DFT results

| compound | symmetry | case | observed | method | remark | highest phonon wavenumber at q = 0 (without LO–TO splitting) [cm-1] |
|---|---|---|---|---|---|---|
| CoAlNbTi3 | Amm2 | - | - | PET-OMat-S (machine-learned potential) | without LO-TO splitting | 336 |
| Mo4AlTi3Nb8 | Pm-3m | - | - | MACE-MPA-0 (machine-learned potential) | without LO-TO splitting | 299 |
| Sn4Ti5Hf | P4/m | - | - | PET-OMat-S (machine-learned potential) | without LO-TO splitting | 265 |
| Ti2VMo2 | R-3m | - | - | PET-OMAD-S (machine-learned potential) | without LO-TO splitting | 264 |
| FeLa2Ge4 | Amm2 | - | - | PET-OMat-S (machine-learned potential) | without LO-TO splitting | 291 |
| Ag2Pt4MoTi | P-4m2 | - | - | SevenNet-0 (machine-learned potential) | without LO-TO splitting | 178 |
| beta-BeO | - | +1% (001) biaxial strain | unstrained BeO (bromellite, P63mc): highest zone-centre phonon 1097 cm⁻¹ (Raman) | PET-OMAD-S+D3(BJ) (machine-learned potential) | without LO-TO splitting | 973 |
| FeMoV2 | Fm-3m | - | - | BLYP | without LO-TO splitting | 240 |
| AuPt2Eu6 | P-31m | - | - | PET-OMat-S (machine-learned potential) | without LO-TO splitting | 117 |
| AgMn2Nb3 | P4/mmm | - | - | r2SCAN meta-GGA | without LO-TO splitting | 287 |
| C6H6N2O2Te | P-1 | - | - | rVV10 | without LO-TO splitting | 3337 |
| Ni2Te3 | R-3 | - | - | DFT (PBEsol) | without LO-TO splitting | 212 |
| C12H24P2Te2 | P-1 | - | - | PET-OMAD-S+D3(BJ) (machine-learned potential) | without LO-TO splitting | 3052 |
| Ir2MgO6 | P-42_1m | - | - | MACE-MPA-0 (machine-learned potential) | without LO-TO splitting | 730 |
| KGdSeS | P2/m | - | - | HSE06 hybrid DFT | without LO-TO splitting | 242 |
| Al4Nb2Y | I4/mmm | - | - | HSE06 hybrid DFT | without LO-TO splitting | 387 |
| Al2GaIn3Sb6 | C222 | - | - | SevenNet-l3i5 (machine-learned potential) | without LO-TO splitting | 264 |
| CuCa2BaSi2O8 | P-3m1 | - | - | SevenNet-0 (machine-learned potential) | without LO-TO splitting | 971 |
| TaScO4 | Cmmm | uniaxial strain ε = -1% along [010] | - | DFT (PBEsol) | without LO-TO splitting | 818 |
| Cd6Ni | R-3 | - | - | r2SCAN meta-GGA | without LO-TO splitting | 148 |
| Lu4AsP3 | Pm-3m | - | - | r2SCAN meta-GGA | without LO-TO splitting | 286 |
| Zr2HfCr2S8 | C2/m | - | - | PET-OMat-S (machine-learned potential) | without LO-TO splitting | 347 |
| C8H6Se2 | P2_1/c | P = 6 GPa | - | PET-OMat-S+D3(BJ) (machine-learned potential) | without LO-TO splitting | 3217 |
| SnNa2MgS4 | P-42m | - | - | PET-OMAD-S (machine-learned potential) | without LO-TO splitting | 353 |